First-principles data

We ran PET-OMAD-S (machine-learned potential) on Ag2Mg3Zn in P63/mmc (remark: doubtful: the cell and its end members may not have kept one structure) and found that its mixing energy relative to AgZn2 and AgMg2 in the P63/mmc structure is -53.64 meV/atom.

When ordered AgMg0.5Zn1.5 in Cmcm is calculated with LDA (remark: doubtful: the cell and its end members may not have kept one structure), the mixing energy relative to AgZn2 and AgMg2 in the P63/mmc structure is -13.04 meV/atom.